When Al(N(CH3)2) adsorbed on Al-terminated Al3Ti(110) is calculated with rev-vdW-DF2, the shortest Al-Ti distance (adsorbate Al, surface Ti) is 2.54 angstrom, the shortest Al(adsorbate)–Al(surface) bond length is 2.67 angstrom, the shortest N-Al distance (adsorbate N, surface Al) is 2.12 angstrom, the r(Al–N) within the adsorbate is 1.94 angstrom and the r(C–N) within the adsorbate is 1.48 angstrom.
When AlBrCl adsorbed on Al-terminated γ-TiAl(110) is calculated with rev-vdW-DF2, the shortest Al-Ti distance (adsorbate Al, surface Ti) is 2.57 angstrom, the shortest Al(adsorbate)–Al(surface) bond length is 2.82 angstrom, the shortest Br-Al distance (adsorbate Br, surface Al) is 2.86 angstrom, the shortest Cl-Al distance (adsorbate Cl, surface Al) is 2.60 angstrom, the r(Al–Br) within the adsorbate is 2.40 angstrom and the r(Al–Cl) within the adsorbate is 2.26 angstrom.